interstitial H near the interface of SiO2 on Si(110), 2.2 Å into the Si from interface 1, bonded to 2 Si at charge +1, bonded to 1 Si at charge -1; HISS (remark: one site in one model; the same calculation in HSE06 missed its lab check); ε(+1/-1) − E_VBM, Si: 1.21 eV